Simulation summary

1. Ti2MnIr2AgAl2 [P-4m2]: r²SCAN shear modulus 102 GPa, Young's modulus 263 GPa, Poisson ratio 0.29, density 10.2 g/cm³, hydrostatic bulk modulus 205 GPa, universal anisotropy index 0.30
2. bismuth manganese tin oxide Bi2MnSnO6 [R3, No. 146]: r2SCAN+U nearest neighbours (Sn–O) 2.04 Å, nearest neighbours (Mn–O) 2.11 Å, nearest neighbours (Bi–O) 2.26 Å
3. SiP2Se6 [R3]: r2SCAN+rVV10 shear modulus 16.8 GPa, Young's modulus 41.4 GPa, Poisson ratio 0.23, density 4.28 g/cm³, hydrostatic bulk modulus 21.5 GPa, universal anisotropy index 4.1
4. KYO2 [R-3m]: r²SCAN field gradient Vzz (K) -4.04 ×10²¹ V/m², field gradient's asymmetry (K) 0.00, quadrupole coupling size (K) 5.88 MHz, highest NQR line (K) 2.94 MHz, field gradient Vzz (Y) 8.38 ×10²¹ V/m², field gradient's asymmetry (Y) 0.00
5. C13H19NO4S [P21, No. 4]: r2SCAN+rVV10 mean Bader charge (C) 0.20 e, mean Bader charge (H) 0.04 e, mean Bader charge (O) -1.26 e, mean Bader charge (N) -1.33 e, mean Bader charge (S) 3.05 e
6. C16H28Cl2N4PdS2 [P-1]: r2SCAN+rVV10 shear modulus 4.7 GPa, Young's modulus 12.4 GPa, Poisson ratio 0.32, density 1.65 g/cm³, hydrostatic bulk modulus 11.1 GPa, universal anisotropy index 4.9
7. Mg4Ag2Al [R-3m]: r²SCAN permittivity at 633 nm (ε1) -22, permittivity at 633 nm (ε2) 34
8. Al6Am4O12Se [I-43m, No. 217]: r²SCAN energy above hull 9 meV/atom, cohesive energy 6.01 eV/atom, density 5.84 g/cm³, formation energy with spin-orbit coupling -3.054 eV/atom